Calculated properties

monoclinic ordered CdS0.25Se0.5Te0.25 in Pm, no. 6, +1.5% uniaxial deformation along [010], cell otherwise fixed
functional: HSE06@PBE
calculated minimum direct energy gap: 0.977 eV